First-principles data

According to Stillinger-Weber (force field), monoclinic CdZnTe2 [Cm] has a frequency of the highest optical mode at Γ in the computed cell of 267.2 cm^-1.

According to r²SCAN, orthorhombic lead metavanadate [C222] has a frequency of the highest optical mode at Γ in the computed cell of 972.5 cm^-1.

At the PET-OMat-S (machine-learned potential) level, BaMgCdGe2 [F222] shows a frequency of the highest optical mode at Γ in the computed cell of 218.8 cm^-1 and an E_mix (ref. BaMg2Ge2 and BaCd2Ge2, both I4/mmm) of -3.283 meV per atom.

At the MACE-MPA-0 (machine-learned potential) level, orthorhombic ZnGa2SiAs2P2 [Fmm2] shows a frequency of the highest optical mode at Γ in the computed cell of 420.5 cm^-1 and an E_mix (ref. ZnGa2SiAs4 and ZnGa2SiP4, both I-42m) of 6.402 meV per atom.

According to r²SCAN, monoclinic MgHgZnTe3 [P2] has a frequency of the highest optical mode at Γ in the computed cell of 261.2 cm^-1.

According to GGA-PBEsol, monoclinic K3PbSe3 [C2/m] has a frequency of the highest optical mode at Γ in the computed cell of 204.2 cm^-1.

According to r²SCAN, CdGaPSe [R3m] has a frequency of the highest optical mode at Γ in the computed cell of 344.6 cm^-1.

According to PET-MAD-S 1.6 (machine-learned potential), tetragonal WRu3Ga2 [P4/mmm] has a frequency of the highest optical mode at Γ in the computed cell of 256.7 cm^-1.

At the r²SCAN+D3(BJ) level, monoclinic Ga2TeSe2 [Cm] shows a frequency of the highest optical mode at Γ in the computed cell of 297.5 cm^-1.

According to GGA-PBEsol, monoclinic Ra3Sr3SO5 [Cm] has a frequency of the highest optical mode at Γ in the computed cell of 378.1 cm^-1 and an E_mix (ref. RaSrS2 and RaSrO2, both R-3m) of 48.37 meV per atom.

According to MACE-MPA-0 (machine-learned potential), orthorhombic Al3InN2PAs [Pmm2] (remark: doubtful: it relaxed to a cell whose proportions differ from the given one's by over 8%) has a frequency of the highest optical mode at Γ in the computed cell of 579.3 cm^-1 and an E_mix (ref. In4N2PAs and Al4N2PAs, both Pmm2) of -3.640 meV per atom.

According to GGA-PBEsol, orthorhombic CdSb2 [Pna21] has a frequency of the highest optical mode at Γ in the computed cell of 182.4 cm^-1 and a hole conductivity effective mass (directional harmonic mean) of 0.324 m0.

According to rVV10, monoclinic AsP3Te6 [Pm] (remark: doubtful: the cells may differ in a second way, such as a distortion that only some of them made, so their differences needn't come from the stated change) has a frequency of the highest optical mode at Γ in the computed cell of 269.6 cm^-1.

According to r²SCAN, Zn3CdHg2Se4Te2 [Cm] has a frequency of the highest optical mode at Γ in the computed cell of 200.5 cm^-1 and an E_mix (ref. Cd2HgSe2Te and Zn2HgSe2Te, both P3m1) of 8.411 meV per atom.

According to r²SCAN, orthorhombic Cs2SnBrCl3I2 [Fmm2] has a frequency of the highest optical mode at Γ in the computed cell of 277.7 cm^-1 and an E_mix (ref. Cs2SnBr4I2 and Cs2SnCl4I2, both I4/mmm) of 2.134 meV per atom.

At the r²SCAN level, cubic MgHg3Te4 [P-43m] shows a frequency of the highest optical mode at Γ in the computed cell of 242.1 cm^-1.

At the HSE level, triclinic AgCuZnSiTe3Se [P1] shows a frequency of the highest optical mode at Γ in the computed cell of 368.1 cm^-1 and an E_mix (ref. AgCuZnSiSe4 and AgCuZnSiTe4, both I-4) of 10.14 meV per atom.

At the GGA-PBEsol level, cubic calcium fluorobromide [F-43m] shows a frequency of the highest optical mode at Γ in the computed cell of 240.0 cm^-1.

At the HSE06+D3(BJ) level, trigonal GeGaSbS [P3m1] shows a frequency of the highest optical mode at Γ in the computed cell of 314.7 cm^-1.

According to MACE-MPA-0 (machine-learned potential), TaN [P63/mmc] has a frequency of the highest optical mode at Γ in the computed cell of 505.3 cm^-1.

According to HSEsol, tetragonal AlGa2PAs2 [I-4m2] has a frequency of the highest optical mode at Γ in the computed cell of 403.6 cm^-1.

According to r²SCAN, LaMoN3 [P21/m] has a frequency of the highest optical mode at Γ in the computed cell of 935.5 cm^-1.

At the SevenNet-0 (machine-learned potential) level, tetragonal CrCo2Ga [I4/mmm] shows a frequency of the highest optical mode at Γ in the computed cell of 216.7 cm^-1.

According to HSE, LiNbOsSn [F-43m] has a frequency of the highest optical mode at Γ in the computed cell of 423.9 cm^-1.

According to r²SCAN, orthorhombic Mg3HfTi2Ir3Al3 [Imm2] has a frequency of the highest optical mode at Γ in the computed cell of 404.2 cm^-1 and an E_mix (ref. MgTiIrAl and MgHfIrAl, both F-43m) of 2.693 meV per atom.

According to r²SCAN, monoclinic Lu3BiSb2O6 [C2/m] has a frequency of the highest optical mode at Γ in the computed cell of 572.2 cm^-1.

According to HSE, monoclinic NaAlSeS [C2] has a frequency of the highest optical mode at Γ in the computed cell of 494.0 cm^-1 and an E_mix (ref. NaAlSe2 and NaAlS2, both C2/c) of 5.422 meV per atom.

According to GGA-PBEsol, monoclinic K3BrCl2F6 [C2/m] has a frequency of the highest optical mode at Γ in the computed cell of 461.0 cm^-1 and an E_mix (ref. KClF2 and KBrF2, both R-3m) of 0.845 meV per atom.

According to GGA-PBEsol, CsRbAgCl7 [I-4m2] has a frequency of the highest optical mode at Γ in the computed cell of 353.6 cm^-1.

According to GGA-PBEsol, SrLaPTe [R3m] has a frequency of the highest optical mode at Γ in the computed cell of 239.4 cm^-1.

At the HSE level, trigonal KAlBiH [P3m1] shows a frequency of the highest optical mode at Γ in the computed cell of 1593 cm^-1.

According to SevenNet-0 (machine-learned potential), hexagonal FeNiSb [P-62m] (remark: not the ground state) has a frequency of the highest optical mode at Γ in the computed cell of 272.8 cm^-1.